With r2SCAN+rVV10, we obtain for a C atom (in C4H10Al; bonded to 3 H and C; one of 2 alike) of reacted AlEt3 (split into C4H10AlCl (with Cl from the slab, with no bond to the surface) and C2H5 (on Si)) on chlorine-passivated Si0.5Ge0.5(100)-2×1 surface (one Cl on each dimer atom) (surface coverage 0.82 nm⁻²) (remark: one random arrangement of the alloy; other products may be lower) a C–H bond length of 1.09 Å, a bond distance R(C–C) of 1.53 Å and a vertical offset Δz from the highest non-H atom of the pre-adsorption surface of 2.7 Å.

With PBEsol on r2SCAN+rVV10 geometries, we obtain for the IrAl(110)/w-ZnO(0001)/IrAl(110) heterostructure under short-circuit boundary conditions (thickness = 8 cation planes, misfit strain applied to the CsCl-type IrAl electrodes, abrupt interfaces and a single domain assumed) (remark: not checked against measurements; the electrode is strained by up to 6.5%; an electrode reconstructed; a band edge is near the Fermi level in r2SCAN+rVV10, so carriers may spill into the film) an out-of-plane electric field in the film (negative when opposite to the polarization) of 1.7 MV/cm.

With DFT (r2SCAN), we obtain for ZrN in Fm-3m (in uniaxial strain normal to (100), lateral lattice held) a dilatation at 1.2% applied strain in tension of 1.2 %, a dilatation at 3% applied strain in tension of 3.0 %, a dilatation at 6% applied strain in tension of 6.0 % and a dilatation at 9% applied strain in tension of 9.0 %.

With transition-state theory on HSE06-D3(BJ)//r2SCAN+rVV10 with a ωB97M-V cluster correction, we obtain for the etch step (*Si)(*SiH)2SiBr + HBr(g) → (*SiH)2SiBr2 + *SiH (HBr breaking the Si-Si back bond) on Si(110) with a monolayer of H (one on each outermost Si atom) (1.25 nm² surface cell) (remark: r2SCAN+rVV10 missed its lab check on barriers) a log10 of the rate of passage through the TS in s⁻¹ per free site from the gas-phase reactant at 1 Torr and 25 °C of -35.2, a log10 of the rate of passage through the TS in s⁻¹ per free site from the gas-phase reactant at 1 Torr and 250 °C of -18.7, a log10 of the rate of passage through the TS in s⁻¹ per free site from the gas-phase reactant at 1 Torr and 600 °C of -9.7, a log10(k/s⁻¹) for barrier crossing from the adsorbed state at 25 °C of -28.7 and a log10(k/s⁻¹) for barrier crossing from the adsorbed state at 250 °C of -10.9.

With HSE06 ΔSCF on r2SCAN geometries, we obtain for a vacancy of Si next to interstitial F in 4H-SiC in P63mc (4H polytype, charge -3, on the Si site with 4 C at 1.88 to 1.89 Å, atom: C with 1 F at 1.42 Å and 3 Si at 1.86 to 1.89 Å, 1.4 Å from the defect) (remark: such values missed their lab check) a carbon 1s core-electron binding energy minus its value at the same site in the defect-free lattice of 0.60 eV and a C 1s XPS chemical shift vs. the mean of all carbon sites in the defect-free crystal of 0.57 eV.

Calculations on a C atom (in CH3AlCl; bonded to 3 H and Al) of reacted AlMe2Cl (split into CH3AlCl2 (with Cl from the slab, on Cl) and CH3 (on Si)) on α-cristobalite SiO2(101) with 4.9 Cl per nm² (coverage 0.61 per nm²) with r2SCAN on r2SCAN+rVV10 geometries (remark: other products may be lower) yield an atoms-in-molecules (AIM) charge on C in the ground state of -0.72 e, a Bader charge on C in the core-hole state, including the charge of the hole of -1.40 e and a core-hole-induced increase in the adsorbate's Bader electron count (overestimates CT) of 0.12.

With r2SCAN+rVV10, we obtain for an orthorhombic (Pca2_1) HfO2(111) ferroelectric capacitor with Ru(0001) electrodes at zero bias (6 cation planes thick, hcp Ru strained to fit the film, abrupt single-domain model, polarization counted from cubic fluorite, with 1/2 N added for each outermost cation at its top interface, polarized away from the top interface, planes counted from the interface that the polarization points away from) (remark: not checked against measurements) a LDOS at EF (cation plane 1) of 0.035 per eV per cation, a LDOS at EF (cation plane 2) of 0.0018 per eV per cation, a LDOS at EF (cation plane 3) of 0.00013 per eV per cation, a LDOS at EF (cation plane 4) of 0.00030 per eV per cation, a LDOS at EF (cation plane 5) of 0.0056 per eV per cation and a LDOS at EF (cation plane 6) of 0.12 per eV per cation.

Calculations on an ordered monolayer of the alcohol C12H26O (R-OH → RO* + H*, R = dodecyl, H* on a surface anion) on bare m-ZrO2(001) surface (coverage 3.73 molecules nm⁻², 1 per surface cell) with r2SCAN+rVV10 on rev-vdW-DF2 geometries (remark: this kind of calculation missed its lab check; such changes were mostly too negative; the surface may rebuild to a lower form) yield a coating-induced work function change Δφ from the vacuum level shift under flat-band conditions of -1.14 eV.

Calculations on the reaction CH2NH* → CH2N* + H* on Co/Si-terminated CoSi2(110) with r2SCAN+rVV10//rev-vdW-DF2 (remark: the same calculation in rev-vdW-DF2 missed its lab check) yield a transition-state energy relative to the adsorbed reactant of 1.26 eV and an ETS − E(gas-phase reactant) of -0.89 eV.

With RPBE at r2SCAN's lattice, we obtain for F on O's site next to Si on Hf's site in HfZrO4 in Pc (polar orthorhombic phase, Hf and Zr in alternate (001) planes, charge +1, at a 3-fold site of O, C1 symmetry, local vibrational mode: the highest of 3) (remark: its lab check passed, but had no case like this) a harmonic frequency of 968 1/cm.

Calculations on a shorted metal-ferroelectric-metal structure of Pca2_1 Hf0.5Zr0.5O2(001) with N-terminated TiN(111) as top and bottom electrodes (8 cation planes thick, ordered alloy, rock-salt TiN strained to fit the film, abrupt single-domain model, polarization counted from cubic fluorite, with 1 O removed for each outermost cation at its top interface, polarized toward the top interface) with HSE06 band edges on the r2SCAN+rVV10 line-up (remark: this method missed its lab check; an electrode reconstructed) yield a φBn at the interface where P points from the electrode into the film of 1.87 eV, an electron barrier height for polarization directed toward the interface of 0.98 eV, a hole barrier height for polarization directed away from the interface of 3.85 eV and a hole barrier height for polarization directed toward the interface of 4.74 eV.

With DFT (r2SCAN), we obtain for an O atom (bonded to 1 In and 2 Ga at 1.83 to 2.10 Å) in non-crystalline In–Ga–Zn oxide with [In]:[Ga]:[Zn] = 1:3:6 (quenched structure 5, no defects) (remark: such values missed their lab check; a learned potential made the glass) a NQCC C_Q for ¹⁷O of 5.11 MHz and an electric field gradient asymmetry parameter of 0.54.

With r2SCAN on HSE06 geometries, we obtain for an Ir-on-Al substitution (IrAl) in wurtzite AlN in P63mc, No. 186 (charge -1, spin 3/2, about C3v symmetry, nucleus: N with 3 Al at 1.84 Å and 1 Ir at 2.10 Å, 2.1 Å from the atom with the most spin) a ¹⁴N nuclear quadrupole coupling constant of 1.80 MHz and a Voronoi spin population of the atom of 0.155 electrons.

With PBEsol ΔSCF on r2SCAN+rVV10 geometries, we obtain for a surface Pd atom (bonded to 9 Pd, and to Si of the adsorbate; level with the adsorbate-free surface's top heavy atom; one of 5 alike) beside reacted Si2Cl6 (split into Cl3Si (on Pd), 2 × Cl (on Pd) and ClSi (on Pd)) on adsorbate-free Pd(111) (surface coverage 0.95 nm⁻²) (remark: its lab check passed, but had no case like this; other products may be lower) a Pd 3d5/2 core-level binding energy relative to EF (calibrated against one experimental peak) of 335.34 eV and a Pd 3d5/2 BE shift from the substrate signal of 0.25 eV.

With hybrid DFT (HSE06), we obtain for the Ga-Y pair (GaAl–YAl) in sapphire (Al2O3) (charge state +1, total spin 1/2, approximate point group C1) a combined contribution of all aluminum atoms to the net spin magnetisation of -0.02 electrons, a combined contribution of all gallium atoms to the net spin magnetisation of 0.00 electrons, a combined contribution of all oxygen atoms to the net spin magnetisation of 1.02 electrons and a combined contribution of all yttrium atoms to the net spin magnetisation of 0.01 electrons.

Calculations on a Fe-on-B substitution (FeB) in c-BN (overall spin moment 4 μB when the defect charge is +1, 5 μB when it is 0, metastable arrangement when it is +1) with DFT (r2SCAN) (remark: a lower electronic state was found; such energies were too low in their lab check) yield an Eem for electron capture at q = +1 (vertical, if radiative) of 4.13 eV, an E_opt (vertical), electron photoionization to the conduction band from charge 0 of 4.94 eV, a vertical PL energy, valence band hole captured by the defect at q = 0 of 0.06 eV and an E_abs for hole photoemission to the valence band from q = +1 (vertical) of 0.86 eV.

With DFT-PBEsol, we obtain for the band of the bend of OH bonded to In and Zn (mixed with the Ga-O stretch of O bonded to Ga and Si; the lower in wavenumber of 2 such; one mode per cell) at the reacting site after the step O-H* + O-SiH2(NEt2)* → (O)2SiH2* + HNEt2 (earlier: SiH2(NEt2)2 binds at O-H and loses NEt2 as HNEt2) on amorphous InGaZnO4 slab bearing 6.9 OH per square nanometer of surface (cell area 1.2 nm²) (remark: not checked against measurements; one small patch, and a learned potential made the glass; the product may have lower forms; less sure, as it couples to atoms that were held; rough, from few k-points) a sum of the two in-plane components of the infrared intensity per cell of 110 km/mol.

Calculations on La+Ta co-substituted Hf0.5Zr0.5O2 with the tetragonal P42/nmc structure (cation-site fractions: 6.25% La, 6.25% Ta) (epitaxially strained to the (001) plane of the polar phase at +2% biaxial strain, in its own lowest-energy orientation, single Hf14Zr14La2Ta2O64 SQS) with HSE06 on r2SCAN+rVV10 geometries (remark: not checked against measurements; the tetragonal cell is distorted, and is tetragonal only on average) yield an offset of the highest occupied level from that of the polar Pca2_1 film, aligned at the anions of -0.02 eV and an E_CBM − E_CBM(polar Pca21 film), aligned at the anions of 0.31 eV.

Calculations on one impact of a neutral 50 eV Xe atom on fluorinated monoclinic HfO2(-111), with 18.3 F per nm² (incident along the normal, aimed at a point 0.1 Å from the highest Hf atom, on a line that passes 0.54 Å from F 1.8 Å above the top and 0.10 Å from Hf at the top, slab at 0 K, depths below the host's highest atom, negative above it) with r2SCAN molecular dynamics (remark: one trajectory, not a mean) yield a substrate kinetic energy Ek at 55.2 fs of 24.67 eV, a substrate kinetic energy Ek at 63.6 fs of 29.35 eV, a substrate kinetic energy Ek at 147.6 fs of 17.58 eV, a substrate kinetic energy Ek at 189.5 fs of 16.23 eV, a substrate kinetic energy Ek at 229.2 fs of 13.01 eV and a substrate kinetic energy Ek at 305.4 fs of 16.84 eV.

With hybrid DFT (HSE06), we obtain for a Ni-on-Al substitution (NiAl) in ordered AlSb0.5As0.5 in P-4m2, No. 115 (ordered structure, atoms exchanged with the bulk elements) (remark: a hybrid suits this metal reservoir poorly; not checked against measurements) a ΔHf (EF = E_VBM + Eg/2) of 1.22 eV, an equilibrium charge state for a mid-gap Fermi level of -1 e, a ΔEf(q = 0) with the Fermi energy at the VBM of 1.54 eV and a ΔEf(q = -1) with the Fermi energy at the VBM of 1.89 eV.

With DFT-PBEsol, we obtain for the band of the Mo-N stretch of N bonded to Mo and Si (mixed with the Si-N stretch of N bonded to Mo and Si; twist of NH2 bonded to two Si; one mode per cell) at the reacting site before the step N-MoCl4* + NH3 → N-MoCl3(NH2)* + HCl (earlier: MoCl5 binds at N-H and loses Cl as HCl; one surface proton had also moved) on β-Si3N4(0001) with 6.0 NH2 and 6.0 NH per nm² (1.5 nm² cell) (remark: not checked against measurements) an IR intensity per cell from the dynamic dipole normal to the surface of 130 km/mol.

Calculations on N on O's site next to Sb on Sn's site in rutile SnO2 in P42/mnm (in its lowest form at each charge) with hybrid DFT (HSE06) (remark: the supercell may bias an open shell's anisotropy; not checked against measurements) yield a lowest diagonal component of the elastic dipole tensor in its principal axes, for charge state +1 and a Fermi level at the valence band edge (positive if it swells the crystal) of -4.0 eV, an intermediate principal value of the force dipole tensor (elastic dipole, positive for dilation of the crystal) in the +1 charge state, EF at the valence band top of 0.1 eV and a largest principal value of the elastic dipole tensor in charge state +1 with the Fermi level at the VBM (positive for lattice expansion) of 3.6 eV.

With harmonic transition-state theory on optB88-vdW//rev-vdW-DF2, we obtain for the reaction SiH2I2* → SiHI2* + H* on Ni-terminated δ-Ni2Si(100) (axes b < a < c) precovered with 2.9 CH2CHCH2 per nm² (1.05 nm² cell) (remark: the same calculation in rev-vdW-DF2 missed its lab check on clean surfaces' barriers; the layer rearranges into a higher form than its reference, and a lower one may exist; it may split as it lands) a log10 of the forward rate constant in s⁻¹ at 200 °C of 12.7, a log10 of the forward rate constant in s⁻¹ at 300 °C of 12.8 and a log10 of the forward rate constant in s⁻¹ at 400 °C of 12.8.

Calculations on the gas-phase reaction Hf(N(CH3)2)4 + C6H5OH → Hf(OC6H5)(N(CH3)2)3 + HN(CH3)2 (second reactant: a molecular model of a phenolic hydroxyl; surface modeled: an oxidised carbon mask, or a resist) with ωB97X-D3(BJ) yield a reaction entropy ΔSr (298 K, 1 bar) of -5.6 J/(mol K) and a zero-point energy correction to the reaction enthalpy of 3.7 kJ/mol.